Calculated properties

At the r2SCAN+rVV10 level, Ba2BiAs2 in Cmmm, orthorhombic shows a quadrupole coupling size (Bi) of 1417 MHz, a highest NQR line (Bi) of 235 MHz, a field gradient Vzz (As) of 24.2 ×10²¹ V/m², a field gradient's asymmetry (As) of 0.91, a quadrupole coupling size (As) of 182 MHz and a highest NQR line (As) of 102 MHz.
At the DFT-r2SCAN level, Sc2CrAl3 in P63/mmc, hexagonal shows a quadrupole coupling size (Cr) of 3.07 MHz, a highest NQR line (Cr) of 1.54 MHz, a field gradient Vzz (Al) of -1.63 ×10²¹ V/m², a field gradient's asymmetry (Al) of 0.27, a quadrupole coupling size (Al) of 5.78 MHz and a highest NQR line (Al) of 1.71 MHz.
At the DFT-r2SCAN level, BaMnPtO6 in P312, trigonal shows a quadrupole coupling size (Mn) of 4.48 MHz, a highest NQR line (Mn) of 1.34 MHz, a field gradient Vzz (O) of 8.25 ×10²¹ V/m², a field gradient's asymmetry (O) of 0.73, a quadrupole coupling size (O) of 5.10 MHz and a highest NQR line (O) of 1.41 MHz.
At the DFT-r2SCAN level, Mg14VZn in Amm2, orthorhombic shows a quadrupole coupling size (Zn) of 9.21 MHz and a highest NQR line (Zn) of 2.73 MHz.
According to DFT-r2SCAN, Ti3VGa2 in P-3m1 has a quadrupole coupling size (Ga) of 7.48 MHz and a highest NQR line (Ga) of 3.74 MHz.
According to r2SCAN+U+rVV10, RbKMnCl6 in P312, trigonal has a quadrupole coupling size (K) of 2.82 MHz, a highest NQR line (K) of 1.41 MHz, a field gradient Vzz (Mn) of -0.192 ×10²¹ V/m², a field gradient's asymmetry (Mn) of 0.00, a quadrupole coupling size (Mn) of 1.53 MHz and a highest NQR line (Mn) of 0.460 MHz.
According to DFT-r2SCAN, Dion–Jacobson RbNdTa2O7 in P4/mmm, tetragonal has a quadrupole coupling size (Ta) of 1043 MHz and a highest NQR line (Ta) of 223 MHz.
According to r2SCAN+U, NaMoO(P2O7) in P212121, orthorhombic has a quadrupole coupling size (Mo) of 0.415 MHz and a highest NQR line (Mo) of 0.112 MHz.
According to r2SCAN+rVV10, CoTa2Se5 in Cmcm, orthorhombic has a quadrupole coupling size (Ta) of 594 MHz and a highest NQR line (Ta) of 123 MHz.
At the DFT-r2SCAN level, Pt8Ga2Sb in C2/m, monoclinic shows a quadrupole coupling size (Sb) of 275 MHz and a highest NQR line (Sb) of 74.7 MHz.
According to r2SCAN+U+rVV10, Cs2MnBr5 in P4/mmm, tetragonal has a quadrupole coupling size (Mn) of 11.1 MHz and a highest NQR line (Mn) of 3.33 MHz.
At the DFT-r2SCAN level, Zr6CoBi2 in P-62m, hexagonal shows a quadrupole coupling size (Bi) of 23.9 MHz and a highest NQR line (Bi) of 3.99 MHz.